Within HSE12s, P incorporated on the Se sublattice in tetragonal NpOSe (P4/nmm) (1/8 substitution) is found to have a net spin moment of the cell of 23.26 μB and a largest spin moment on one atom of 2.895 μB.
Within HSE12, the (11-20) surface plane of trigonal AlIn3N3P (P3m1) (8.9 Å thick) is found to have a theoretical band gap of 1.0 eV.
Within DFT-HSE06, Bi incorporated on the Te sublattice (site 7 of 8) in monoclinic ordered Mg0.125Cd0.75Hg0.125Te (Pm) (1/16 substitution) (remark: doubtful: a missing or small moment may come from starting with too little spin, or none) is found to have a theoretical widest gap near the Fermi level of 0.777 eV, a net spin moment of the cell of 0.000 μB and a largest spin moment on one atom of 0.000 μB.
Within PET-OMat-S+D3(BJ) (machine-learned potential), the (100) surface plane of monoclinic ordered InP0.5Sb0.5 (C2) (4.4 Å thick) is found to have a surface energy of 0.5 J/m².
rhombohedral cesium rubidium gold antimonide (CsRb2Au3Sb2) (R-3m) was studied in r2SCAN+D3(BJ), where its hole mass (harmonic mean over directions) equals 0.492 m_e.
The (11-20) surface plane of trigonal W2Al intermetallic (P-3m1) (13.3 Å thick) was studied in DFT-r2SCAN, where its work function equals 4.9 eV.
Sn incorporated on the Ge sublattice in orthorhombic GeIn4S3 (Pmmn) (1/4 substitution) was studied in DFT-HSE06, where its density of states within about 0.4 eV of the Fermi level equals 0.205 states/eV per atom.
Within DFT-PBEsol, the (110) surface plane of orthorhombic chromium cobalt boride (CrCoB) (Fmmm) (3.5 Å thick) (remark: doubtful) is found to have a surface energy of 3.3 J/m².
Within rVV10, Se incorporated on the S sublattice (3-fold site) in rhombohedral bismuth sulfide (Bi3S4) (R-3m) (1/16 substitution) is found to have a substitution energy of 0.1 eV.
Within DFT-HSE06, La2ZnCrO6 (R-3) (remark: doubtful) is found to have a theoretical widest gap near the Fermi level of 2.496 eV.
The (110) surface plane of cubic cesium scandium silver fluoride (Cs2ScAgF6) (Fm-3m) (12.6 Å thick) was studied in DFT-HSE06, where its theoretical band gap equals 4.8 eV.
Within DFT-PBEsol, N incorporated on the C sublattice in trigonal CSi4Sn (P3m1) (1/4 substitution) is found to have a theoretical gap between filled and empty levels of 0.000 eV.
The (11-20) surface plane of hexagonal yttrium gold copper silicide (Y2AuCuSi2) (P-6m2) (4.2 Å thick) was studied in DFT-r2SCAN, where its surface energy equals 1.5 J/m².
The (010) surface plane of monoclinic V4Cr3 intermetallic (Cm) (5.8 Å thick) was studied in DFT-HSE06, where its density of states within about 0.2 eV of the Fermi level equals 0.828 states/eV per atom.
The (110) surface plane of cubic HfNi2Ga intermetallic (Fm-3m) (8.5 Å thick) was studied in DFT-PBEsol, where its surface energy equals 1.9 J/m².
The (010) surface plane of monoclinic silver gold gallium fluoride (Ag2AuGaF6) (C2/m) (12.8 Å thick) was studied in HISS, where its theoretical smallest direct gap equals 3.975 eV.